crystal & theory & result \\
\hline
Si migration along the Si⁰–Si²⁺–O path at the Si(001)/SiO$_{2}$ interface (model A, entry 47, Si–Si = 2.36 Å, ∠Si–O–Si = 147°) & HSE06 & formation energy relative to the atom in crystalline Si 4.61 eV; energy change in the hop -1.39 eV; migration barrier 0.0900 eV \\
Ge hopping along O-Si⁴⁺-O at a Si(110)/SiO2 interface, model D (around 8: Si-O-Si 127° and 136°) & HSE06 & formation energy relative to the atom in crystalline Si 3.17 eV; energy change in the hop 1.10 eV; migration barrier 1.99 eV \\
oxygen migration along the O–Si⁴⁺–O path in a-SiO$_{2}$ (model D, site 40, Si–O–Si angles 123° and 128°) & HSE06 & formation energy relative to the atom in crystalline Si 3.74 eV; energy change in the hop 1.33 eV; migration barrier 2.84 eV \\
As migration along O-Si⁴⁺-O at the Si(111)/SiO$_{2}$ interface under -0.1% strain (model A, around site 14, Si-O-Si angles 139° and 118°) & r2SCAN (CP2K, on a learned potential's structure, spin orbit: False) & formation energy relative to the atom in crystalline Si 5.93 eV \\
P migration along Si²⁺–O–Si³⁺ at the Si(110)/SiO$_{2}$ interface (model A, across site 30, Si–O–Si angle 151°) & PET-MAD (a learned potential) & formation energy relative to the atom in crystalline Si 4.13 eV \\
Sb migration along the Si⁰–Si²⁺–O path at a thick Si(001)/SiO$_{2}$ interface (model C, entry 30, Si–Si bond length 2.33 Å, Si–O–Si bond angle 141°) & r2SCAN (VASP, on a learned potential's structure, mesh: 2) & formation energy relative to the atom in crystalline Si 3.52 eV \\